First-principles data

1. NaCm(SeO4)2 (P-1, No. 2): DFT-r2SCAN distance to the convex hull 0.0 meV per atom, E_coh per atom 4.34 eV atom⁻¹, ρ_calc 5.53 g cm⁻³, total magnetic moment 0.00 μB per formula unit, DFT+SOC formation energy -1.607 eV atom⁻¹
2. Th2Al (I4/mcm): DFT-r2SCAN nearest-neighbour spacing d(Al–Al) 2.83 Å, minimum Th–Al interatomic distance 3.24 Å
3. AuCu2Sr2 (C2/m, No. 12): DFT-r2SCAN Bader partial charge averaged over Sr sites 1.33 e, Bader partial charge averaged over Cu sites -0.72 e, Bader partial charge averaged over Au sites -1.23 e
4. Cs3NaU2Te6 (C2/m): r2SCAN+rVV10 magnitude of the U spin magnetic moment with spin-orbit coupling 2.08 μB, net spin moment with SOC 3.83 μB per formula unit
5. Sn2RuHf6 (P-62m, No. 189): DFT-r2SCAN atomic volume 21.1 Å^3/atom
6. Ga7Ni2Y3 (Cmmm, No. 65): DFT-r2SCAN volume-normalized absorption cross section of a small nanosphere in water (400–700 nm) 19 μm²/μm³, volume-normalized absorption cross section of a small nanosphere in water (700–1350 nm) 4.4 μm²/μm³
7. IrTaHf (Pmmn, No. 59): DFT-r2SCAN Fermi-level DOS projected onto Hf 5d orbitals (per eV per Hf atom) 0.56, Fermi-level DOS projected onto Ta 5d orbitals (per eV per Ta atom) 0.82, Fermi-level DOS projected onto Ir 5d orbitals (per eV per Ir atom) 0.32
8. Ag3MgBa2 (Fmmm, No. 69): DFT-r2SCAN Bader partial charge averaged over Ba sites 1.20 e, Bader partial charge averaged over Mg sites 0.83 e, Bader partial charge averaged over Ag sites -1.07 e